| compound | case | theory | ¹¹B Fermi contact term A_iso [MHz] | A_dip(¹¹B) (A∥ = A_iso + 2A_dip) [MHz] | e²qQ/h for ¹¹B [MHz] | Voronoi spin population of the atom [electrons] |
|---|---|---|---|---|---|---|
| zinc-blende boron nitride | Be_B–Mg_B, charge -1, spin 1/2, about Cs symmetry, nucleus: B with 4 N at 1.49 to 1.58 Å, 1.49 Å from the atom with the most spin, mean of 2 alike | DD-PBE0 on HSE06 geometries | -19.4 | 2.29 | -0.38 | -0.007 |